AlKTe2 (C2) (keeping the KAlSe2 lattice) was studied in PBEsol, where its total (electronic + ionic) dielectric constant equals 7.6.
ZnHfO3 (R3c) was studied in r²SCAN+D3(BJ)-ATM, where its total (electronic + ionic) dielectric constant equals 26.7.
InAlSiS (Cc) was studied in r2SCAN, where its total (electronic + ionic) dielectric constant equals 13.4.
Zr2HfSiO8 (P-42m) was studied in r2SCAN, where its total (electronic + ionic) dielectric constant equals 19.0.
Within r²SCAN+D4, RbO2Cl (Cmcm) is found to have a total (electronic + ionic) dielectric constant of 5.4.
Within r2SCAN, WHfAg2O6 (R-3) (remark: doubtful: two programs disagree under PBEsol) is found to have a total (electronic + ionic) dielectric constant of 119.4.
GaAl5P5As (Cm) was studied in r2SCAN, where its total (electronic + ionic) dielectric constant equals 10.0.
SnSr2O2SeS (Cm) ((100) in-plane biaxial strain of -0.5%) was studied in PBEsol, where its total (electronic + ionic) dielectric constant equals 17.2.
Within r²SCAN+D4, Cu3K2RbAsP (R3m) is found to have a total (electronic + ionic) dielectric constant of 10.3.
HfPbSc2O6 (R3) (keeping the Sc2PbTiO6 lattice) was studied in r2SCAN, where its total (electronic + ionic) dielectric constant equals 22.1.
Within PBEsol, SnCdAg2Br6 (R3) is found to have a total (electronic + ionic) dielectric constant of 16.7.
Within PBEsol, Al4PAsSb2 (I-42m) (remark: doubtful) is found to have a total (electronic + ionic) dielectric constant of 12.6.
Within PBEsol, CsIS2O (Cm) (remark: doubtful) is found to have a total (electronic + ionic) dielectric constant of 11.4.
Within r²SCAN+D3(BJ)-ATM, hexagonal barium chloride is found to have a total (electronic + ionic) dielectric constant of 10.1. Experiment gives BaCl2 (Pnma) a static permittivity of 9.81 (298 K).
BiBa2I (R-3m) was studied in PBEsol (remark: doubtful), where its total (electronic + ionic) dielectric constant equals 15.0.
ordered Al2Sn0.5Si0.5S (I-4) was studied in r2SCAN, where its total (electronic + ionic) dielectric constant equals 13.2.